1. Sn2CdPb2SeTe4 (Amm2): mBEEF (remark: doubtful: it includes the strain energy of another functional's geometry) energy of mixing from Sn2Pb3SeTe4 and Sn2Cd3SeTe4 in the I4/mmm structure 1.235 meV/atom